Calculated properties

intermetallic PtCuAl [F4̄3m] / PBEsol / formation energy -0.39 eV per atom
InAlTe₃ (indium aluminum telluride) [Cc] / LDA / computed widest gap near the Fermi level 0.794 eV / computed gap between filled and empty levels 0.794 eV
Ag₂HPO₄ [P3₁12], Pb on the Ag site (Pb_Ag) (5-fold site), 1 in 6 / PBEsol / computed widest gap near the Fermi level 1.052 eV / computed gap between filled and empty levels 0.000 eV
intermetallic In₂FeRuGa₂ [Amm2] / PBEsol / density of states within about 0.4 eV of the Fermi level 0.611 states/eV per atom / spin polarisation near the Fermi level 10.30 % / largest spin moment on one atom 0.553 μB
intermetallic BaSrCa₂Pt [P4/mmm], neutral Ca-on-Ba antisite (Ca_Ba), 30-atom cell, from the pure elements / MACE-MPA-0 (machine-learned potential) / formation energy 0.02 eV
BiSF [P63mc], (11-20) surface, 6.0 Å film / r2SCAN / ionization energy 5.84 eV
intermetallic Nb₈Pd [Fmmm], (001)-oriented surface, 6.9 Å film / PBEsol / surface energy 2.69 J/m²
hexagonal InYO₃ [P6₃cm], W on the In site (W_In), 1 in 6 / r2SCAN / substitution energy 1.10 eV